* Sr2ZnAl7 (P-4m2): mBEEF E_form -0.30 eV per atom
* P8Se3S (Cm): r2SCAN+D3(BJ) E_form -0.04 eV per atom
* monoclinic LiHBrI (Pm): PBEsol E_form -0.82 eV per atom
* rhombohedral Pb₂TeBr₂ (R3̄m): LDA E_form -0.81 eV per atom
* tetragonal LaPdNiP₂ (I4̄m2): MACE-MPA-0 (machine-learned potential) E_form -0.98 eV per atom
* tetragonal YMo₂Al₄ (I4/mmm): HSE06 (remark: doubtful: it includes the strain energy of another functional's geometry) E_form -0.44 eV per atom
* tetragonal ordered Cs₀.₅K₁.₅S (P4̄m2): r²SCAN E_form -1.23 eV per atom
* monoclinic Re₃S₅Te (Cm): rev-vdW-DF2 (remark: doubtful: it includes the strain energy of another functional's geometry) E_form -0.34 eV per atom
* rhombohedral ordered In₀.₂Ga₀.₈P₀.₆Sb₀.₄ (R3m): PBEsol E_form -0.19 eV per atom
* trigonal Sn₅Ge₄C₃ (P3m1): SCAN+rVV10 E_form 0.56 eV per atom
* hexagonal NaSe (P6̄2m): PET-MAD-S 1.6 (machine-learned potential) E_form -0.98 eV per atom; vs experimental value: formation enthalpy = -194.2 kJ/mol
* trigonal Sr₃As₂ (P3̄m1): r²SCAN (remark: doubtful: it relaxed to a cell whose proportions differ from the given one's by over 8%) E_form -1.33 eV per atom; vs experimental value: Sr3As2 (phase not stated): formation enthalpy = -147.3 kcal/mol (298 K)
* ReB2-type OsB₂: LDA E_form -0.21 eV per atom
* LiIn2SbS2 (I-4m2): GAM E_form -0.47 eV per atom
* monoclinic BiSb₃In₄O₁₂ (Pm): HSE06 E_form -1.31 eV per atom
* Ti6NiAs2 (P-62m): PET-OMat-S (machine-learned potential) E_form -0.66 eV per atom